Within r2SCAN+rVV10, MeNH2 adsorbed on amorphous SiO2 with 4.1 OH per nm² (coverage 0.69 per nm², intact) (remark: one small patch, and a learned potential made the glass; the surface is metastable, as it has a lower form) is found to have a shortest hydrogen bond (O-H···N, from the surface's H to the acceptor) of 1.47 Å, a largest change in C-N bond length on adsorption of 0.010 Å, a largest change in C-H bond length on adsorption of -0.006 Å and a largest change in N-H bond length on adsorption of 0.006 Å.